Task: estimate the r2SCAN with spin–orbit coupling result for Mg2 Pt1 Si1 in P63/mmc, No. 194 (remark: The undoped crystal's own electrons and holes change the coefficient by 10 μV/K or more up to 10²¹ per cm³ at 300 K, up to 10²¹ at 600 K and up to 10²¹ at 900 K, and the second set's often at heavier doping and lower temperature too. Those values hang on the overlap, and on giving electrons and holes the same relaxation time. HSE06 gives these bands no gap).
Answer: intrinsic thermopower at 300 K with a scattering rate proportional to the density of states 11 μV/K, intrinsic thermopower at 600 K with a scattering rate proportional to the density of states 23 μV/K and intrinsic thermopower at 900 K with a scattering rate proportional to the density of states 31 μV/K

Task: estimate the r²SCAN result for Cd1 Cu2 S3 Se1 Sn1 in Cm, No. 8.
Answer: √⟨u_a²⟩ of Cu at 298 K 0.133 angstrom, rms displacement of Cu along the b axis at 298 K 0.135 angstrom, √⟨u_c²⟩ of Cu at 298 K 0.139 angstrom, √⟨u_a²⟩ of Cd at 298 K 0.124 angstrom, rms displacement of Cd along the b axis at 298 K 0.120 angstrom and √⟨u_c²⟩ of Cd at 298 K 0.129 angstrom

Task: estimate the r2SCAN with spin–orbit coupling result for Cd1 Cu2 Se2 Si1 Te2 in Fmm2, No. 42 (remark: The undoped crystal's own electrons and holes change the coefficient by 10 μV/K or more up to 10¹⁸ per cm³ at 600 K and up to 10¹⁹ at 900 K, and the second set's often at heavier doping and lower temperature too. Those values, of which some even have their sign reversed, hang on the gap, and on giving electrons and holes the same relaxation time. r2SCAN usually makes a gap too narrow. HSE06 gives these bands a gap of 1.08 eV).
Answer: intrinsic a-axis conductivity normalised by the relaxation time τ at 300 K 5.5e-05 ×10¹⁸ per Ω m s, intrinsic a-axis conductivity normalised by the relaxation time τ at 600 K 0.031 ×10¹⁸ per Ω m s, intrinsic a-axis conductivity normalised by the relaxation time τ at 900 K 0.37 ×10¹⁸ per Ω m s, undoped electrical conductivity over relaxation time along the b axis at 300 K 3.3e-05 ×10¹⁸ per Ω m s, undoped electrical conductivity over relaxation time along the b axis at 600 K 0.018 ×10¹⁸ per Ω m s and undoped electrical conductivity over relaxation time along the b axis at 900 K 0.21 ×10¹⁸ per Ω m s

Task: estimate the r2SCAN+U result for Mn2 O8 Ti3 in C2/m, No. 12.
Answer: net magnetic moment μ 0.00 μ_B/atom

Task: estimate the r2SCAN+U result for FeScF6 in R-3 (at 300 K).
Answer: ω at 50% κph accumulation 93 1/cm and ω at 90% κph accumulation 350 1/cm

Task: estimate the r2SCAN with spin–orbit coupling result for In2 Se4 Te1 in I4/m, No. 87.
Answer: Sa (undoped, 900 K) -674 μV/K and undoped thermopower at 900 K with ∇T along c -851 μV/K

Q: What does r2SCAN+rVV10 give for S2 Se2 V1 W1 in P-6m2, No. 187 (T/K = 600)?
A: The median group velocity of heat-carrying phonons along the direction of lowest thermal conductivity is 1.4 km s⁻¹ and the median relaxation time of heat-carrying phonons along the lowest-κ direction is 31 ps.

Task: estimate the PBEsol with spin–orbit coupling result for Hf1 Rh3 Zn2 in P-3m1, No. 164.
Answer: temperature coefficient of resistance (TCR) at 300 K 0.36 % per K, 77 K resistivity 1.8 micro-ohm cm, resistivity of a 8 nm nanowire along the most favorable of the three axes at 300 K 29 micro-ohm cm, current-weighted carrier mean free path ℓ (300 K) 18 nm, Drude relaxation time at 300 K 30 fs and electronic part of the thermal conductivity at 300 K derived from the electrical resistivity via the W–F law 66 W/(m K)

Q: What does r2SCAN with spin–orbit coupling give for holes in Cd2 S1 Se1 in I-42d, No. 122?
A: The thermopower at 900 K for a doping level of 1e+18 cm⁻³ is 714 μV/K, the thermopower at 900 K for a doping level of 1e+19 cm⁻³ is 519 μV/K, the thermopower at 900 K for a doping level of 1e+20 cm⁻³ is 325 μV/K and the thermopower at 900 K for a doping level of 1e+21 cm⁻³ is 156 μV/K.

Q: What does r2SCAN+rVV10 give for Ge1 S2 Se2 Sr2 in Ama2, No. 40 (T/K = 600)?
A: The third-order anharmonic force in classically sampled thermal configurations as a percent of the harmonic force is 26, the percent 4-phonon contribution to τ⁻¹ of heat-carrying phonons is 15 and the percentage of κ_lat carried by phonon coherences is 27.

Task: estimate the r2SCAN with spin–orbit coupling result for holes in As1 Ca1 Rb1 in P4/nmm, No. 129.
Answer: thermopower at 600 K for a doping level of 1e+18 cm⁻³ 819 μV/K, thermopower at 600 K for a doping level of 1e+19 cm⁻³ 620 μV/K, thermopower at 600 K for a doping level of 1e+20 cm⁻³ 422 μV/K and thermopower at 600 K for a doping level of 1e+21 cm⁻³ 227 μV/K

Q: What does r²SCAN give for In2 Se2 Te1 in I41md, No. 109?
A: The powder SHG coefficient is 6.66 pm/V, the largest nonlinear optical coefficient d with fundamental and second harmonic polarised in the same direction is 15.8 pm/V and the Miller's delta is 0.055 pm/V.

Q: What does HSE06 with spin–orbit coupling give for electrons in BaSnSi2O6 in Cmcm?
A: The thermopower at 300 K for a doping level of 1e+18 cm⁻³ is -530 μV/K, the thermopower at 300 K for a doping level of 1e+19 cm⁻³ is -334 μV/K, the thermopower at 300 K for a doping level of 1e+20 cm⁻³ is -151 μV/K and the thermopower at 300 K for a doping level of 1e+21 cm⁻³ is -44 μV/K.

Q: What does r²SCAN give for Y3ONS2 in C2/m (at 600 K)?
A: The median group velocity of heat-carrying phonons along the direction of lowest thermal conductivity is 2.1 km s⁻¹ and the median relaxation time of heat-carrying phonons along the lowest-κ direction is 10 ps.

Q: What does r²SCAN give for B1 Ba1 F5 in Pmn21, No. 31?
A: The powder SHG coefficient is 0.13 pm/V, the largest nonlinear optical coefficient d with fundamental and second harmonic polarised in the same direction is 0.27 pm/V and the Miller's delta is 0.089 pm/V.

Task: estimate the r2SCAN with spin–orbit coupling result for electrons in Cd1 Cu2 Ge1 S1 Te3 in Cm, No. 8 (remark: The undoped crystal's own electrons and holes change the coefficient by 10 μV/K or more up to 10¹⁸ per cm³ at 300 K, up to 10¹⁹ at 600 K and up to 10¹⁹ at 900 K, and the second set's often at heavier doping and lower temperature too. Those values hang on the gap, and on giving electrons and holes the same relaxation time. r2SCAN usually makes a gap too narrow. HSE06 gives these bands a gap of 0.66 eV).
Answer: peak τ-scaled power factor σS²/τ at 300 K under the constraint abs(S) ≥ 100 μV K⁻¹ 2.6 ×10¹⁰ W/(m K² s) and peak τ-scaled power factor σS²/τ at 600 K under the constraint abs(S) ≥ 100 μV K⁻¹ 10 ×10¹⁰ W/(m K² s)

Task: estimate the r2SCAN+rVV10 result for Sr3InP3 in Pnma (at 600 K).
Answer: ω at 50% κph accumulation 44 1/cm and ω at 90% κph accumulation 119 1/cm

Q: What does HSE06 with spin–orbit coupling give for electrons in Al1 Ba2 Te4 in P21/m, No. 11?
A: The thermopower at 600 K for a doping level of 1e+18 cm⁻³ is 1 μV/K, the thermopower at 600 K for a doping level of 1e+19 cm⁻³ is 1 μV/K, the thermopower at 600 K for a doping level of 1e+20 cm⁻³ is 0 μV/K and the thermopower at 600 K for a doping level of 1e+21 cm⁻³ is 4 μV/K.

Task: estimate the r²SCAN result for Bi1 F6 Na1 Rb2 in Fm-3m, No. 225.
Answer: E_above_hull 16 meV atom⁻¹, cohesive energy of the solid 3.85 eV per atom, ρ_calc 4.74 g/cm^3 and formation energy per atom including spin-orbit coupling -2.777 eV per atom

Q: What does r²SCAN give for NaSrBO3 in P21/c?
A: The total (electronic + ionic) dielectric constant is 9.2.

Q: What does r²SCAN give for Be2Sn2AsP3 in C2 (remark: without LO-TO splitting)?
A: The highest phonon wavenumber at q = 0 (without LO–TO splitting) is 562 1/cm.

Q: What does HSE06 give for MoSbOF9 in P21/c?
A: The optical permittivity ε_opt is 2.18, the index of refraction (n) is 1.48, the birefringence is 0.017, the normal-incidence reflectivity from ε∞ is 0.037 and the electronic dipole polarizability is 11.5 Å³ per formula unit.

Task: estimate the r²SCAN result for Cd4 Hg1 O5 in C2/m, No. 12.
Answer: minimum cadmium–oxygen bond distance d_min 2.33 angstrom and minimum mercury–oxygen bond distance d_min 2.40 angstrom

Q: What does r²SCAN give for arsenopyrite-type RuSbS?
A: The ν of the strongest IR band is 308 1/cm, the integrated molar absorption coefficient of the strongest IR band is 288 km/mol, the total integrated IR intensity is 1593 km/mol and the highest polar longitudinal optical phonon frequency is 411 1/cm.

Q: What does HSE06 give for Ag1 Cr1 F6 Zn1 in P-31c, No. 163?
A: The optical permittivity ε_opt is 2.36, the index of refraction (n) is 1.54, the birefringence is 0.045, the normal-incidence reflectivity from ε∞ is 0.045 and the electronic dipole polarizability is 9.19 Å³ per formula unit.

Q: What does HSE06 give for Ba2 Ni1 O6 Te1 in R-3m, No. 166?
A: The optical permittivity ε_opt is 3.84, the index of refraction (n) is 1.96, the birefringence is 0.047, the normal-incidence reflectivity from ε∞ is 0.105 and the electronic dipole polarizability is 16.2 Å³ per formula unit.

Q: What does r2SCAN with spin–orbit coupling give for Co3InSnS2 in R-3m (remark: The undoped crystal's own electrons and holes change the coefficient by 10 μV/K or more up to 10¹⁹ per cm³ at 300 K, up to 10²⁰ at 600 K and up to 10²¹ at 900 K, and the second set's often at heavier doping and lower temperature too. Those values hang on the gap, and on giving electrons and holes the same relaxation time. r2SCAN usually makes a gap too narrow. HSE06 gives these bands a gap of 0.62 eV)?
A: The Sa (undoped, 300 K) is 165 μV/K, the Sa (undoped, 600 K) is 66 μV/K, the Sa (undoped, 900 K) is 27 μV/K, the undoped thermopower at 300 K with ∇T along c is 122 μV/K, the undoped thermopower at 600 K with ∇T along c is 74 μV/K and the undoped thermopower at 900 K with ∇T along c is 40 μV/K.

Q: What does r²SCAN give for Ca1 Cu2 F9 in P321, No. 150 (remark: may be too low, without LO-TO splitting)?
A: The highest phonon frequency ω_max is 606 1/cm.

Task: estimate the HSE06 with spin–orbit coupling result for As3 Ga2 In1 in Cc, No. 9.
Answer: undoped electrical conductivity over relaxation time along the best-conducting direction at 600 K 0.00043 ×10¹⁸ per Ω m s, undoped electrical conductivity over relaxation time along the best-conducting direction at 900 K 0.015 ×10¹⁸ per Ω m s, second-largest principal value of intrinsic σ/τ at 600 K 0.00042 ×10¹⁸ per Ω m s, second-largest principal value of intrinsic σ/τ at 900 K 0.015 ×10¹⁸ per Ω m s, undoped σ/τ along the least conducting axis at 600 K 0.00042 ×10¹⁸ per Ω m s and undoped σ/τ along the least conducting axis at 900 K 0.015 ×10¹⁸ per Ω m s

Task: estimate the r2SCAN+rVV10 result for Au3 Se4 V1 in P-43m, No. 215 (remark: without LO-TO splitting).
Answer: highest phonon wavenumber at q = 0 (without LO–TO splitting) 282 1/cm

Task: estimate the r²SCAN result for Li3 O4 Ta1 in C2/m, No. 12.
Answer: average second-order on-site IFC of Li atoms 57 N/m, average second-order on-site IFC of Ta atoms 534 N/m and average second-order on-site IFC of O atoms 215 N/m

Q: What does r²SCAN give for B2 Ba1 Se6 Si1 in P1, No. 1 (remark: signs depend on the cell's orientation)?
A: The piezoelectric coefficient e11 is 0.15 C m⁻², the piezoelectric coefficient e12 is -0.10 C m⁻², the piezoelectric coefficient e13 is 0.08 C m⁻², the piezoelectric coefficient e14 is 0.08 C m⁻², the piezoelectric coefficient e15 is 0.01 C m⁻² and the piezoelectric coefficient e16 is 0.24 C m⁻².